| Compound | System | measured | Method | Remark | Result |
|---|---|---|---|---|---|
| AuCu3/BP(110) | - | - | r2SCAN with HSE06 band edges | this method failed its lab check | Ec − EF at the interface 1.22 eV; EF − Ev at the interface 0.73 eV |
| TiRh3/AlGaN2(000-1) | - | - | r2SCAN with HSE06 band edges | this method failed its lab check | Ec − EF at the interface 1.69 eV; EF − Ev at the interface 2.50 eV |
| CoSi2/Si(100), with segregated Al | - | - | r2SCAN with HSE06 band edges | this method failed its lab check | Ec − EF at the interface 0.56 eV; EF − Ev at the interface 0.56 eV |
| monolayer antimonene on NiSi2(111) | - | - | r2SCAN+rVV10 with HSE06 band edges | the sheet didn't stay whole; this method failed a lab check: a barrier's change between two contacts, against spectra | Ec − EF at the interface 1.019 eV; EF − Ev at the interface 0.451 eV |
| hexagonal Ti3Al(0001) on top of orthorhombic LaYO3(110) | - | - | r2SCAN+rVV10 with HSE06 band edges | this method failed a lab check: a barrier's change between two metals on one substrate | Ec − EF at the interface 1.84 eV; EF − Ev at the interface 4.52 eV |
| cubic LaMg3(100) on top of tetragonal LaOF(100) | - | - | r2SCAN+rVV10 with HSE06 band edges | this method failed a lab check: a barrier's change between two metals on one substrate | Ec − EF at the interface 1.78 eV; EF − Ev at the interface 4.61 eV |
| tetragonal MoSi2(001) on top of orthorhombic Bi2Al4O9(100) | - | - | r2SCAN+rVV10 with HSE06 band edges | this method failed a lab check: a barrier's change between two metals on one substrate | Ec − EF at the interface 2.70 eV; EF − Ev at the interface 1.16 eV |
| Ru/diamond(100) | - | - | r2SCAN with HSE06 band edges | this method failed its lab check | Ec − EF at the interface 4.36 eV; EF − Ev at the interface 0.94 eV |
| Im-3m Mo(110) on I-43d Th3P4(110) | - | - | r2SCAN+rVV10 with HSE06 band edges | this method failed a lab check: a barrier's change between two metals on one substrate | Ec − EF at the interface -0.23 eV; EF − Ev at the interface 0.77 eV |
| Ga impurity on a mixed (Ge,Si) site at the interface between PtSi(110) and Si0.5Ge0.5(111) | 1.25×10¹⁴ cm⁻² | - | r²SCAN | the Fermi level reaches a band edge; an idealized interface; this method failed its lab check | electron SBH 0.66 eV; Schottky barrier height for holes -0.07 eV |
| PtTe on Ge(001) | - | - | r2SCAN with HSE06 band edges | this method failed its lab check | Ec − EF at the interface 0.70 eV; EF − Ev at the interface -0.05 eV |
| V2C/Ge(111) | - | - | r2SCAN with HSE06 band edges | this method failed its lab check | Ec − EF at the interface 0.55 eV; EF − Ev at the interface 0.11 eV |
| orthorhombic Ru2Si(001) on top of cubic PbTiO3(100) | - | - | r2SCAN+rVV10 with HSE06 band edges | this method failed a lab check: a barrier's change between two metals on one substrate | Ec − EF at the interface 0.37 eV; EF − Ev at the interface 2.33 eV |
| Ni/GaN(10-10) | - | Ni on GaN: Schottky barrier for electrons = 0.97 eV (n-type, Ni/Au stack, ideality factor 1.05), Schottky barrier for holes = 2.4 eV (p-type, chemically cleaned, air-exposed, I-V) | r2SCAN with HSE06 band edges | this method failed its lab check | Ec − EF at the interface 1.30 eV; EF − Ev at the interface 1.85 eV |
| a-Zr0.8La0.2O1.9/GaN | - | - | r2SCAN with hybrid band edges | a learned potential made the glass; this method failed a lab check: barrier for electrons | conduction-band offset ΔEc (Zr0.8La0.2O1.9 minus GaN) 1.385 eV |
| ErSi/Si(110), with segregated As | - | - | r2SCAN with HSE06 band edges | this method failed its lab check; 4f levels left out | Ec − EF at the interface 0.42 eV; EF − Ev at the interface 0.70 eV |
| zircon-type HfSiO4(101) with a W(110) overlayer | - | - | r2SCAN+rVV10 with HSE06 band edges | - | Ec − EF at the interface 2.94 eV |
| LaZn on AlN(0001) | - | - | r2SCAN with HSE06 band edges | this method failed its lab check | Ec − EF at the interface 2.59 eV; EF − Ev at the interface 3.02 eV |
| monolayer ZrSe3 on TaN(110) | - | - | r2SCAN+rVV10 with HSE06 band edges | the sheet didn't stay whole; this method failed a lab check: a barrier's change between two contacts, against spectra | Ec − EF at the interface 0.157 eV; EF − Ev at the interface 1.067 eV |
| Al_Si at the C54-TiSi2(010)/Si(001) interface | 1.35×10¹⁴ cm⁻² | - | r²SCAN | an idealized interface; this method failed its lab check | electron SBH 0.33 eV; Schottky barrier height for holes 0.45 eV |
| Ni/InP(100) | - | Ni on InP: Schottky barrier for electrons = 0.32 eV (300 K, n-type, highest reported value), Schottky barrier for holes = 0.9 eV ((100) face, 300 K, p-type, chemically etched surface, I-V) | r2SCAN with HSE06 band edges | this method failed a lab check: a barrier's change between two contacts on one III–V crystal; this method failed a lab check: a barrier's change between two nitrides or other such compounds on Si or Ge | Ec − EF at the interface 0.31 eV; EF − Ev at the interface 1.03 eV |
| ZrAg/InAlAs2(001) | - | - | r2SCAN with HSE06 band edges | this method failed its lab check | Ec − EF at the interface 0.20 eV; EF − Ev at the interface 1.16 eV |
| As(01-12)/1L-WS2 | - | - | r2SCAN+rVV10 with HSE06 band edges | this method failed a lab check: a barrier's change between two contacts, against spectra | Ec − EF at the interface 0.633 eV; EF − Ev at the interface 1.433 eV |
| RhSn on 3C-SiC(001) | - | - | r2SCAN with HSE06 band edges | this method failed its lab check | Ec − EF at the interface 0.74 eV; EF − Ev at the interface 1.48 eV |